Simulation summary

the reaction Al(N(CH3)2)2(iPr-amd)* → Al(N(CH3)2)(iPr-amd)* + N(CH3)2* on Al/Cu-terminated θ-CuAl2(101), iPr-amd: N,N'-diisopropylacetamidinate by rev-vdW-DF2 → transition-state Al–N bond length for the bond being broken 2.68 angstrom, ν$_{imag}$ of the transition state (magnitude, slab frozen) 70 cm^-1, net adsorbate charge at the transition state from Bader analysis -0.48 e, E$_{ZPE}$(TS) − E$_{ZPE}$(IS) -0.03 eV